* BiScO4 [No. 65]: LMBJ calculated smallest direct gap 2.006 eV